Simulation summary

1. Y2Fe2CuNi6Pt (space group P-6m2), 1 + 1 superlattice: DFT-r2SCAN (remark: doubtful: it includes the strain energy of another functional's geometry) ΔHf -0.29 eV atom⁻¹
2. wurtzite MgSe (space group P63mc): BLYP+D3 ΔHf -1.57 eV atom⁻¹; vs measured: MgSe (phase not stated): formation enthalpy -272.9 kJ/mol
3. TiNbRu2 (space group P4/mmm): DFT (LDA) (remark: doubtful: it includes the strain energy of another functional's geometry) ΔHf -0.46 eV atom⁻¹
4. WSSe, 2D form: PET-OMat-S+D3(BJ) (machine-learned potential) ΔHf -0.64 eV atom⁻¹
5. Sc2AlN3 (space group Immm): PET-OMAD-S (machine-learned potential) ΔHf -1.76 eV atom⁻¹
6. Co3Si2 (space group P-6m2): r²SCAN+rVV10 (remark: doubtful: it includes the strain energy of another functional's geometry) ΔHf -0.25 eV atom⁻¹
7. HfZrCN (space group C2/m), (1,1) superlattice: DFT-PBEsol ΔHf -1.52 eV atom⁻¹
8. antifluorite Na2Se (space group Fm-3m): SevenNet-l3i5 (machine-learned potential) ΔHf -1.08 eV atom⁻¹; vs measured: formation enthalpy -332.2 kJ/mol (powder, 298.15 K, aqueous solution calorimetry)
9. KGeSb (space group P63mc): DFT-PBEsol ΔHf -0.25 eV atom⁻¹
10. Bi2ScAlO6 (space group R3), (2,2) superlattice: SevenNet-0 (machine-learned potential) ΔHf -2.25 eV atom⁻¹
11. W2TiRuIr4 (space group Pmm2), 2 + 2 superlattice: PET-MAD-S 1.6 (machine-learned potential) ΔHf -0.41 eV atom⁻¹
12. LuAuGe (space group P63mc): DFT-r2SCAN ΔHf -0.84 eV atom⁻¹